MoVS4 (P-6m2, hexagonal), neutral vanadium-site vacancy, 24-site supercell by LDA => D(E) averaged from about 0.4 eV below to about 0.4 eV above E_F 0.303 states/eV per atom
TiOBr, sheet by PBEsol => D(E) averaged from about 0.4 eV below to about 0.4 eV above E_F 0.504 states/eV per atom